DFT results

1. MnP-type NiSi (Pnma): HSEsol shear modulus (isotropic average) 98.3 GPa, effective isotropic Young modulus Y 253 GPa, Poisson coefficient ν in the isotropic approximation 0.286, elastic tensor component C11 318 GPa, elastic tensor component C12 190 GPa, elastic tensor component C13 104 GPa; vs measured: NiSi (Pnma): Young's modulus = 132 GPa (average for polycrystalline thin film)
2. Heusler Ni2NbGa (Fm-3m): DFT-r2SCAN E_coh 5.00 eV per atom